Computed values

Crystal & System & Functional & Remark & Result \\
\hline
adlayer of CH2CHCH2 on the Si-terminated (111) surface of CoSi2 & 1.12 nm² cell & RPBE//rev-vdW-DF2 & not checked against measurements & ΔE_f per adsorbate at 0.9 nm^-2 vs. CH4(g) and H2(g), mean 3.50 eV; ΔE_f per adsorbate at 1.8 nm^-2 vs. CH4(g) and H2(g), mean 3.56 eV; ΔE_f per adsorbate at 2.7 nm^-2 vs. CH4(g) and H2(g), mean 3.66 eV; ΔE_f per adsorbate at 3.6 nm^-2 vs. CH4(g) and H2(g), mean 3.80 eV \\
Si-terminated (210) surface of HfSi (indexed with b < c < a) with a layer of adsorbed Cl atoms & 1.07 nm² cell & r2SCAN+rVV10//rev-vdW-DF2 & not checked against measurements; at best metastable in rev-vdW-DF2; may be far too high, as forms that rebuild the surface were set aside & mean formation energy per adsorbate at 13.1 per nm², against Cl2(g) -1.51 eV \\
(110) facet of RhAl, Al/Rh-terminated, with adsorbed OH & 1.01 nm² cell & optB88-vdW//rev-vdW-DF2 & not checked against measurements; the surface itself rearranges; may be far too high, as forms that rebuild the surface were set aside & ΔE_f per adsorbate at 15.8 nm^-2 vs. H2O(g) and H2(g), mean -0.76 eV \\
adlayer of RuCp on Al-terminated RuAl(100) & 1.61 nm² cell & r2SCAN+rVV10//rev-vdW-DF2 & not checked against measurements; the program warned about an electronic state & mean formation energy per adsorbate at 4.3 per nm², against Ru(s), CH4(g) and H2(g) 6.10 eV \\
an adlayer of atomic Ta on Al-terminated Al3Ta(110) & 1.4 nm² cell & optB88-vdW//rev-vdW-DF2 & not checked against measurements; lies above a mixture of thinner and denser layers in rev-vdW-DF2 & mean formation energy per adsorbate under Ta-rich conditions (μ_Ta of the bulk solid) at 15.8 nm⁻² 0.72 eV \\
atomic Si adsorbed on Ni-terminated δ-Ni2Si(100) (axes b < a < c) & 1.05 nm² cell & rev-vdW-DF2 & not checked against measurements; the surface itself rearranges & ΔE_f per adsorbate at 19.1 nm^-2 vs. SiH4(g) and H2(g), mean -0.28 eV \\
Al(CH3) on Ir(111) & 1.03 nm² cell & r2SCAN+rVV10//rev-vdW-DF2 & not checked against measurements; at best metastable in rev-vdW-DF2; a forced packing, past saturation & mean formation energy per adsorbate at 12.6 per nm², against Al(s), CH4(g) and H2(g) -0.38 eV \\
CH3O adlayer on the Si-terminated C49-TiSi2(021) surface (a < c < b) & 1.36 nm² cell & rev-vdW-DF2 & not checked against measurements; the surface itself rearranges; at best metastable in rev-vdW-DF2 & adsorbate formation energy, averaged over all adsorbates at 11.8/nm², with respect to CH4(g), H2O(g) and H2(g) 0.42 eV \\
SiCl on Mo(321) & 1.11 nm² cell & rev-vdW-DF2 & at best metastable in rev-vdW-DF2 & adsorbate formation energy, averaged over all adsorbates at 0.9/nm², with respect to SiH4(g), HCl(g) and H2(g) -2.83 eV; adsorbate formation energy, averaged over all adsorbates at 2.7/nm², with respect to SiH4(g), HCl(g) and H2(g) -2.79 eV; adsorbate formation energy, averaged over all adsorbates at 3.6/nm², with respect to SiH4(g), HCl(g) and H2(g) -2.74 eV; adsorbate formation energy, averaged over all adsorbates at 5.4/nm², with respect to SiH4(g), HCl(g) and H2(g) -2.68 eV; adsorbate formation energy, averaged over all adsorbates at 10.8/nm², with respect to SiH4(g), HCl(g) and H2(g) -1.99 eV \\
(0001) facet of Ti5Si3, Si/Ti-terminated, with adsorbed CN & 1.44 nm² cell & RPBE//rev-vdW-DF2 & not checked against measurements; the surface itself rearranges; at best metastable in rev-vdW-DF2; lies above a mixture of thinner and denser layers in rev-vdW-DF2; its magnetic state may differ from rev-vdW-DF2's & adsorbate formation energy, averaged over all adsorbates at 10.4/nm², with respect to CH4(g), NH3(g) and H2(g) 2.83 eV \\
CH on Cu(111) & 0.9 nm² cell & rev-vdW-DF2 & the surface itself rearranges; at best metastable in rev-vdW-DF2 & ΔE_f per adsorbate at 8.9 nm^-2 vs. CH4(g) and H2(g), mean 2.52 eV \\
NH adsorbate layer on the Si termination of hexagonal MoSi2(10-11) & 1.07 nm² cell & rev-vdW-DF2 & not checked against measurements; the surface itself rearranges; lies above a mixture of thinner and denser layers in rev-vdW-DF2 & ΔE_f per adsorbate at 14.1 nm^-2 vs. NH3(g) and H2(g), mean -0.39 eV \\
adlayer of OH on the Si-terminated (110) surface of Mo3Si & 1.35 nm² cell & r2SCAN+rVV10//rev-vdW-DF2 & not checked against measurements & ΔE_f per adsorbate at 0.7 nm^-2 vs. H2O(g) and H2(g), mean -0.83 eV; ΔE_f per adsorbate at 8.9 nm^-2 vs. H2O(g) and H2(g), mean -0.95 eV \\
BH on Ru(10-11) & 0.93 nm² cell & r2SCAN+rVV10//rev-vdW-DF2 & - & ΔE_f per adsorbate at 1.1 nm^-2 vs. BH3(g) and H2(g), mean -2.63 eV; ΔE_f per adsorbate at 4.3 nm^-2 vs. BH3(g) and H2(g), mean -2.54 eV; ΔE_f per adsorbate at 7.6 nm^-2 vs. BH3(g) and H2(g), mean -2.36 eV; ΔE_f per adsorbate at 9.7 nm^-2 vs. BH3(g) and H2(g), mean -2.27 eV; ΔE_f per adsorbate at 11.9 nm^-2 vs. BH3(g) and H2(g), mean -2.21 eV; ΔE_f per adsorbate at 15.1 nm^-2 vs. BH3(g) and H2(g), mean -2.13 eV \\
atomic H overlayer on Si-terminated IrSi(011), with axes b < a < c & 1.57 nm² cell & rev-vdW-DF2 & not checked against measurements & mean formation energy per adsorbate at 0.6 per nm², against H2(g) -0.36 eV; mean formation energy per adsorbate at 7.6 per nm², against H2(g) -0.48 eV; mean formation energy per adsorbate at 10.2 per nm², against H2(g) -0.49 eV; mean formation energy per adsorbate at 12.7 per nm², against H2(g) -0.44 eV; mean formation energy per adsorbate at 17.8 per nm², against H2(g) -0.30 eV \\
(CH3)3CN adlayer on the N-terminated ε-TaN(10-11) surface & 1.96 nm² cell & optB88-vdW//rev-vdW-DF2 & not checked against measurements; a forced packing, past saturation & adsorbate formation energy, averaged over all adsorbates at 4.1/nm², with respect to CH4(g), NH3(g) and H2(g) 1.34 eV \\
CH3C on Ni(111) & 0.85 nm² cell & RPBE//rev-vdW-DF2 & not checked against measurements & ΔE_f per adsorbate at 9.4 nm^-2 vs. CH4(g) and H2(g), mean 2.52 eV; ΔE_f per adsorbate at 10.6 nm^-2 vs. CH4(g) and H2(g), mean 2.88 eV \\
an adlayer of atomic C on Rh(211) & 1.07 nm² cell & rev-vdW-DF2 & a forced packing, past saturation & ΔE_f per adsorbate at 16.9 nm^-2 vs. CH4(g) and H2(g), mean 3.01 eV \\
an adlayer of N(CH3)2 on Co/Si-terminated CoSi(100) & 1.17 nm² cell & r2SCAN+rVV10//rev-vdW-DF2 & not checked against measurements; the surface itself rearranges; a forced packing, past saturation; the energy of spin polarization is rev-vdW-DF2's; the slab's lower magnetic state isn't used & adsorbate formation energy, averaged over all adsorbates at 6.8/nm², with respect to CH4(g), NH3(g) and H2(g) 2.35 eV \\
(110) facet of NiAl, Al/Ni-terminated, with adsorbed CH3O & 0.94 nm² cell & RPBE//rev-vdW-DF2 & not checked against measurements; the surface itself rearranges & adsorbate formation energy, averaged over all adsorbates at 8.5/nm², with respect to CH4(g), H2O(g) and H2(g) 1.11 eV; adsorbate formation energy, averaged over all adsorbates at 9.6/nm², with respect to CH4(g), H2O(g) and H2(g) 1.24 eV \\
an adlayer of RhCp on Si-terminated MnP-type RhSi(011) (axes b < a < c) & 1.58 nm² cell & r2SCAN+rVV10//rev-vdW-DF2 & not checked against measurements; the surface itself rearranges; a forced packing, past saturation & mean formation energy per adsorbate at 5.1 per nm², against Rh(s), CH4(g) and H2(g) 6.32 eV \\
an adlayer of atomic F on Ni/Si-terminated NiSi(111) & 1.16 nm² cell & r2SCAN+rVV10//rev-vdW-DF2 & not checked against measurements; the surface itself rearranges; may be far too high, as forms that rebuild the surface were set aside & mean formation energy per adsorbate at 13.8 per nm², against F2(g) -3.97 eV \\
an adlayer of atomic N on Si-terminated tetragonal WSi2(112) & 1.24 nm² cell & rev-vdW-DF2 & not checked against measurements & mean formation energy per adsorbate at 0.8 per nm², against N2(g) -0.97 eV; mean formation energy per adsorbate at 2.4 per nm², against N2(g) -1.06 eV \\
layer of Ta adatoms on the Si-terminated (10-12) surface of TaSi2 & 1.53 nm² cell & RPBE//rev-vdW-DF2 & not checked against measurements; the surface itself rearranges; may be far too high, as forms that rebuild the surface were set aside & mean formation energy per adsorbate under Ta-rich conditions (μ_Ta of the bulk solid) at 17.0 nm⁻² 0.31 eV; mean formation energy per adsorbate under Ta-rich conditions (μ_Ta of the bulk solid) at 17.7 nm⁻² 0.34 eV \\